r2SCAN+rVV10 predicts that an MFM capacitor at 0 V (ferroelectric: tetragonal P4mm BaTiO3 (001), both electrodes: Pt (001)) (17 cation planes thick, ending in TiO2, fcc Pt strained to fit the film, abrupt single-domain model, with Sn in place of all the outermost cations at its top interface, polarized toward the top interface, at the interface that the polarization points toward) (remark: not checked against measurements) has a distance from the film's outermost cations to the electrode's first plane of 2.17 Å, a buckling of the electrode's first plane of 0.00 Å, a Bader charge of the nearer half of the electrode of -1.30 e/nm², a mean Bader charge of the film's outermost O of -1.22 e and a greatest height of the film's O beyond its outermost cations of -0.47 Å.
r2SCAN+rVV10 predicts that a shorted capacitor of wurtzite Al0.67Sc0.33N (0001) on Ti-ended TiN(111) and under W(110) (8 cation planes thick, ordered alloy with zigzag chains of the rarer cation, rock-salt TiN and bcc W strained to fit the film, abrupt single-domain model, polarized away from the top interface, at the interface that the polarization points toward) (remark: not checked against measurements; the bottom electrode is strained by up to 5.6%) has a distance from the film's outermost cations to the electrode's first plane of 2.61 Å, a buckling of the electrode's first plane of 0.23 Å, a Bader charge of the nearer half of the electrode of 0.01 e/nm², a mean Bader charge of the film's outermost N of -2.23 e and a greatest height of the film's N beyond its outermost cations of -0.51 Å.
r2SCAN+rVV10 gives the TiN/o-ZrO2/TiN stack in short circuit ((001)-oriented Pca2_1 film, Ti-terminated (111) electrodes) (8 cation planes thick, rock-salt TiN strained to fit the film, abrupt single-domain model, polarization counted from cubic fluorite, with 1/2 F added for each outermost cation at its top interface, polarized toward the top interface, at the interface that the polarization points away from) (remark: not checked against measurements) a distance from the film's outermost cations to the electrode's first plane of 2.79 Å, a buckling of the electrode's first plane of 0.15 Å, a Bader charge of the nearer half of the electrode of 5.99 e/nm², a mean Bader charge of the film's outermost O of -1.41 e and a greatest height of the film's O beyond its outermost cations of 1.65 Å.